Within an NMR calculation (GIPAW in r2SCAN-L, calibrated on measured shifts), cubic Cu12Si3S8 [#225] (element: Si) is found to have a mean ²⁹Si isotropic chemical shift δ_iso of -175 ppm.

tetragonal Cu4Si5S8 [#119] (element: Si) was studied in an NMR calculation (GIPAW in r2SCAN-L, calibrated on measured shifts), where its mean ²⁹Si isotropic chemical shift δ_iso equals -13 ppm.